Computed values

compound & symmetry & method & remark & E$_{form}$ [eV atom⁻¹] \\
\hline
GaTaO$_4$ (gallium orthotantalate) & No. 216 & HSE & doubtful: it includes the strain energy of another functional's geometry & -2.47 \\
AgNCO & No. 63 & PBEsol+D3(BJ) & doubtful: it includes the strain energy of another functional's geometry & 0.41 \\
ordered Cd$_{0.25}$Zn$_{0.75}$O & No. 115 & r²SCAN & - & -1.49 \\
Ti$_4$N$_3$ & No. 139 & GGA-PBEsol & - & -1.73 \\
LiCu3 & Pm-3m & r²SCAN & - & 0.00 \\
Ti2Mo2Rh & I4/mmm & rSCAN & doubtful: it includes the strain energy of another functional's geometry & -0.51 \\
Ge2BiSbSe5 & Cm & optB86b-vdW & doubtful: it includes the strain energy of another functional's geometry & -0.24 \\
Cs$_4$CdHgBr$_2$ & No. 38 & PET-MAD-S 1.6 (machine-learned potential) & - & -1.12 \\
Ba2Al4Si3Sn & P-4m2 & r²SCAN & - & -0.24 \\
B$_6$AsP$_3$Sb$_2$ & No. 1 & PET-MAD-S 1.6+D3(BJ) (machine-learned potential) & - & -0.11 \\
MgGaAlS3Te & P1 & r²SCAN & - & -1.08 \\
ordered In$_{0.25}$Ga$_{0.75}$N & No. 115 & OFR2 & - & -0.51 \\